{"formula": "CdTi4P4S", "sg": "I4/mmm", "xc": "DFT (PBEsol)", "electronic DOS in a window of about ±0.2 eV centered on the Fermi energy [states/eV per atom]": 0.753}
{"formula": "Ni8GeSi7", "sg": "Pm", "case": "+2% equibiaxial strain in (100)", "xc": "DFT (PBEsol)", "electronic DOS in a window of about ±0.4 eV centered on the Fermi energy [states/eV per atom]": 0.269, "strain energy per atom [meV per atom]": 8.713, "average in-plane stress (tensile positive) [GPa]": 5.394}